Au4SbY in F-43m
functional: r²SCAN
mean Bader basin volume (Y): 15.7 Å³
mean Bader basin volume (Au): 20.6 Å³
mean Bader basin volume (Sb): 26.6 Å³

CaIn4 in Imma
functional: r²SCAN
unscreened plasma energy of free electrons: 5.91 eV
least unscreened plasma energy over polarisations: 5.55 eV
lowest plasmon: 11.30 eV
plasmonic quality −ε1/ε2 at 633 nm: 1.6
sunlight absorbed by an opaque piece: 18 %
daylight through a 10 nm film: 20 %